First-principles data

formula; space group; case; method; remark; result
CH3CH2OH* → CH3CH2O* + H* on Rh(111) at a MeCp precoverage of 1.9 nm⁻²; -; supercell area of 1.57 nm²; harmonic transition-state theory on RPBE//rev-vdW-DF2; -; log10 of the backward rate constant in s⁻¹ (300 °C, per site at unit coverages) 9.7
Ge(111), with one H on each top Ge atom; -; etch step (*Ge)3GeBr + Br(g) → (*Ge)2GeBr2 + *Ge• (Br• breaking the Ge-Ge back bond), 1.25 nm² cell; RPBE//r²SCAN+rVV10; "r2SCAN+rVV10 missed its lab check on barriers; a barrierless path may exist; its electronic state is in doubt; semilocal DFT tends to lower or remove radicals' barriers; the products lie above the transition state; the saddle covers only part of the step; the saddle may be that of another motion"; "activation barrier (from the start of the path) 0.16 eV; overall barrier (largest rise from any state to a later one) 0.46 eV"
InGaZnO4 in a low-density amorphous state at 5.24 g/cm³; -; "In atom (neighbours O at 2.07, 2.11, 2.12, 2.15 and 2.17 Å; nearest metal In at 3.24 Å; 4.57 Å from the defect) at an O vacancy holding one H (charge 0; as H on metal; the missing O was bonded to 2 In, 1 Ga and 1 Zn; nearest metals Zn at 1.7 Å, Ga at 1.9 Å, In at 2.3 Å, In at 2.6 Å and In at 3.9 Å)"; LAK on r²SCAN geometries; "not checked against measurements; a learned potential made the glass; the isotropic part lacks core polarization; this form is never the stable one in HSE06"; "isotropic ¹¹⁵In hyperfine coupling 83.0 MHz; principal ¹¹⁵In hyperfine value (smallest in size) 81.0 MHz; principal ¹¹⁵In hyperfine value (middle in size) 81.0 MHz; principal ¹¹⁵In hyperfine value (largest in size) 87.0 MHz"
SiC; F-43m; interstitial O at the C core of the Lomer edge dislocation, Burgers vector 1/2⟨110⟩, line along ⟨110⟩, glide plane (001), core structure: 5/7 ring, one defect per 12.3 Å of line; HSE06 on r²SCAN geometries; "not checked against measurements; the crystal between the cell's cores is strongly sheared"; "most stable charge state (at the core, Fermi level at mid-gap) 0.00 e; most stable charge state (in the bulk, Fermi level at mid-gap) 0.00 e"